Calculated properties

compound, functional, remark, result
gas-phase reaction Fe(OAc)2 → Fe(OAc) + OAc, r²SCAN-D4//PBE0-D3(BJ), not checked against measurements; the functionals disagree widely; a ground state's spin is unsure, bond dissociation enthalpy at 298 K 437.4 kJ/mol
gas-phase reaction SiCl2(OiPr)2 → SiCl2(OiPr) + OiPr, ωB97M-V//PBE0-D3(BJ), not checked against measurements, bond dissociation enthalpy at 298 K 511.6 kJ/mol; Gibbs energy of reaction at 298 K and 1 bar 449 kJ/mol; Gibbs energy of reaction at 500 K and 1 bar 403 kJ/mol; Gibbs energy of reaction at 700 K and 1 bar 358 kJ/mol